According to DFT-r2SCAN, Ru2Co3Ni (space group Pm, No. 6) (at 4.5 GPa) has a longest Ni bond length in the first coordination shell of 2.620 Å and a relative volume change of -1.766 %.